DFT results

HISS gives an O vacancy near the interface of amorphous Al2O3 on bixbyite In2O3(001) (at a depth of 4.8 Å inside the bixbyite In2O3, measured from interface 2, with 4 In nearest neighbours) (remark: one site in one model; not converged with the cell's size; the same calculation in HSE06 missed its lab check) a +2/+1 transition level above the VBM of bixbyite In2O3 of 3.05 eV and a +1/0 transition level above the VBM of bixbyite In2O3 of 3.09 eV.